Calculated properties

## AlInP2 in P-4m2, No. 115, Pt at the In position
HSE06 results
ZPL of the conduction-band-to-defect transition (initial charge state 0): 1.21 eV
Franck–Condon shift for electron capture at charge 0: 0.19 eV
average phonon energy ⟨ħω⟩ for electron trapping at a defect of charge 0: 37 meV
lower-bound Huang-Rhys factor for capture of an electron by the defect with charge 0: 5.3
classical electron capture barrier for charge state 0: 1.35 eV
photoluminescence peak energy for radiative recombination of a conduction-band electron with the defect in charge state 0: 1.02 eV

## Al5Y3O12 garnet, K at the Al position, on the 16a site with 6 O neighbours at a mean 1.92 Å
r2SCAN with HSE06 band edges + a polaron self-interaction correction results
remark: a lower state may be missing
ZPL of the conduction-band-to-defect transition (initial charge state -1): 4.07 eV
Franck–Condon shift for electron capture at charge -1: 1.43 eV
average phonon energy ⟨ħω⟩ for electron trapping at a defect of charge -1: 67 meV
lower-bound Huang-Rhys factor for capture of an electron by the defect with charge -1: 21.4
classical electron capture barrier for charge state -1: 1.23 eV
emission linewidth at 300 K for electron capture by the -1 charge state: 0.78 eV

## α-TeO2 in P41212, No. 92, Mn at the Te position
DD-RSH-CAM results
remark: this method missed its lab check on levels
ZPL of the conduction-band-to-defect transition (initial charge state -1): 3.09 eV
Franck–Condon shift for electron capture at charge -1: 1.63 eV
average phonon energy ⟨ħω⟩ for electron trapping at a defect of charge -1: 76 meV
lower-bound Huang-Rhys factor for capture of an electron by the defect with charge -1: 21.3
classical electron capture barrier for charge state -1: 0.33 eV
photoluminescence peak energy for radiative recombination of a conduction-band electron with the defect in charge state -1: 1.46 eV

## Al7BN8 in Cm, No. 8, K at the Al position, an ordered alloy, on the 4b site with 4 N neighbours at a mean 1.90 Å
HSE06 results
remark: a lower state may be missing
ZPL of the conduction-band-to-defect transition (initial charge state -1): 3.09 eV
Franck–Condon shift for electron capture at charge -1: 0.87 eV
average phonon energy ⟨ħω⟩ for electron trapping at a defect of charge -1: 80 meV
lower-bound Huang-Rhys factor for capture of an electron by the defect with charge -1: 10.9
classical electron capture barrier for charge state -1: 1.41 eV
photoluminescence peak energy for radiative recombination of a conduction-band electron with the defect in charge state -1: 2.22 eV

## rock-salt PbS, Cr at the Pb position
HSE06 results
remark: this method missed its lab check on levels
ZPL of the conduction-band-to-defect transition (initial charge state +1): 0.53 eV
Franck–Condon shift for electron capture at charge +1: 0.63 eV
classical electron capture barrier for charge state +1: 0.00 eV

## AlGa3P4 in P-43m, No. 215, Ta at the Al position, an ordered alloy
HSE06 results
ZPL of the conduction-band-to-defect transition (initial charge state +1): 1.33 eV
Franck–Condon shift for electron capture at charge +1: 0.12 eV
photoluminescence peak energy for radiative recombination of a conduction-band electron with the defect in charge state +1: 1.21 eV
emission linewidth at 300 K for electron capture by the +1 charge state: 0.18 eV

## Al3InP4 in P-43m, No. 215, Ba at the Al position, an ordered alloy
HSE06 results
remark: not checked against measurements
ZPL of the conduction-band-to-defect transition (initial charge state 0): 1.48 eV
Franck–Condon shift for electron capture at charge 0: 0.29 eV
average phonon energy ⟨ħω⟩ for electron trapping at a defect of charge 0: 26 meV
classical electron capture barrier for charge state 0: 1.26 eV
photoluminescence peak energy for radiative recombination of a conduction-band electron with the defect in charge state 0: 1.20 eV
emission linewidth at 300 K for electron capture by the 0 charge state: 0.30 eV

## Zn3MgSe4 in P-43m, No. 215, Au interstitial, an ordered alloy
DD-RSH-CAM results
remark: a lower state may be missing; a charge may not be stable; this method missed its lab check on levels
zero-phonon transition energy for hole capture by the q = 0 defect: 2.90 eV
relaxation energy for hole capture in charge state 0: 0.52 eV
PL peak position for radiative hole capture by the 0 charge state: 2.39 eV
PL band width W(300 K) for hole capture by the 0 state: 0.40 eV

## As2Se3 in C2/m, No. 12, Pt interstitial
r2SCAN+rVV10 with HSE06 band edges results
remark: a lower state may be missing; this method missed its lab check on levels
zero-phonon transition energy for hole capture by the q = +1 defect: 0.70 eV

## cubic Sc2O3 in Ia-3, No. 206, W interstitial
r2SCAN with HSE06 band edges results
remark: a lower state may be missing; an unsure finite-size correction; a charge may not be stable
ZPL of the conduction-band-to-defect transition (initial charge state +3): 2.85 eV
Franck–Condon shift for electron capture at charge +3: 0.63 eV
average phonon energy ⟨ħω⟩ for electron trapping at a defect of charge +3: 69 meV
lower-bound Huang-Rhys factor for capture of an electron by the defect with charge +3: 9.2
classical electron capture barrier for charge state +3: 1.95 eV
emission linewidth at 300 K for electron capture by the +3 charge state: 0.53 eV

## 2H-MoTe2 in P63/mmc, Ni on Mo's site
r2SCAN+rVV10 with HSE06 band edges results
remark: this method missed its lab check on levels
ZPL of the conduction-band-to-defect transition (initial charge state +1): 0.72 eV
Franck–Condon shift for electron capture at charge +1: 0.03 eV
emission linewidth at 300 K for electron capture by the +1 charge state: 0.09 eV

## zinc-blende ZnS in F-43m, interstitial Mg
DD-RSH-CAM results
remark: a lower state may be missing; this method missed its lab check on levels
zero-phonon transition energy for hole capture by the q = +1 defect: 3.81 eV
relaxation energy for hole capture in charge state +1: 0.96 eV
mean phonon energy ħω for hole capture at q = +1: 31 meV
Huang–Rhys factor (lower bound) for hole capture in the +1 charge state: 31.2
classical barrier ΔE_b for non-radiative hole capture in the +1 charge state: 2.14 eV
PL peak position for radiative hole capture by the +1 charge state: 2.86 eV

## luzonite-type AlGa3As4, Pb at the Al position, an ordered alloy
DD-RSH-CAM results
remark: a charge may not be stable; this method missed its lab check on levels
zero-phonon transition energy for hole capture by the q = 0 defect: 1.52 eV
relaxation energy for hole capture in charge state 0: 0.17 eV
mean phonon energy ħω for hole capture at q = 0: 24 meV
Huang–Rhys factor (lower bound) for hole capture in the 0 charge state: 6.9
classical barrier ΔE_b for non-radiative hole capture in the 0 charge state: 2.74 eV
PL peak position for radiative hole capture by the 0 charge state: 1.36 eV

## hafnon (HfSiO4), Er at the Si position
HSE06 results
remark: not checked against measurements
ZPL of the conduction-band-to-defect transition (initial charge state 0): 5.61 eV
Franck–Condon shift for electron capture at charge 0: 1.68 eV
average phonon energy ⟨ħω⟩ for electron trapping at a defect of charge 0: 87 meV
classical electron capture barrier for charge state 0: 2.29 eV
photoluminescence peak energy for radiative recombination of a conduction-band electron with the defect in charge state 0: 3.92 eV
emission linewidth at 300 K for electron capture by the 0 charge state: 0.93 eV

## rhombohedral AlLaO3, Ce at the Al position
HSE06 results
remark: not checked against measurements
zero-phonon transition energy for hole capture by the q = 0 defect: 4.17 eV
relaxation energy for hole capture in charge state 0: 1.07 eV
mean phonon energy ħω for hole capture at q = 0: 90 meV
Huang–Rhys factor (lower bound) for hole capture in the 0 charge state: 11.9
classical barrier ΔE_b for non-radiative hole capture in the 0 charge state: 2.26 eV
PL peak position for radiative hole capture by the 0 charge state: 3.11 eV

## Al7ScN8 in Cm, No. 8, Li at the Al position, an ordered alloy, on the 2a site with 4 N neighbours at a mean 1.91 Å
r2SCAN with HSE06 band edges + a polaron self-interaction correction results
remark: a lower state may be missing
ZPL of the conduction-band-to-defect transition (initial charge state -1): 3.35 eV
Franck–Condon shift for electron capture at charge -1: 0.63 eV
average phonon energy ⟨ħω⟩ for electron trapping at a defect of charge -1: 72 meV
lower-bound Huang-Rhys factor for capture of an electron by the defect with charge -1: 8.7
classical electron capture barrier for charge state -1: 2.93 eV
emission linewidth at 300 K for electron capture by the -1 charge state: 0.54 eV